First-principles data

crystal	space group	theory	result
Ba2AuGa4Ge3	P-4m2	r2SCAN	main component Vzz of the EFG tensor at Ba -2.80 ×10²¹ V/m²; ηQ(Ba) 0.50; magnitude of the Ba quadrupole coupling constant 16.0 MHz; highest pure quadrupole resonance frequency of barium 8.31 MHz
Co5Ni	C2/m	r2SCAN	main component Vzz of the EFG tensor at Ni 0.82 ×10²¹ V/m²; ηQ(Ni) 0.69; magnitude of the Ni quadrupole coupling constant 3.23 MHz; highest pure quadrupole resonance frequency of nickel 1.74 MHz
V(OH)Cl	R3m	r2SCAN+U+rVV10	main component Vzz of the EFG tensor at V 0.63 ×10²¹ V/m²; ηQ(V) 0.44; magnitude of the V quadrupole coupling constant 0.791 MHz; highest pure quadrupole resonance frequency of vanadium 0.166 MHz; main component Vzz of the EFG tensor at O 10.7 ×10²¹ V/m²; ηQ(O) 0.02
Sc4AlC2Sb	P-6m2	r2SCAN	main component Vzz of the EFG tensor at Al -6.05 ×10²¹ V/m²; ηQ(Al) 0.00; magnitude of the Al quadrupole coupling constant 21.4 MHz; highest pure quadrupole resonance frequency of aluminum 6.43 MHz; main component Vzz of the EFG tensor at C 0.51 ×10²¹ V/m²; ηQ(C) 0.00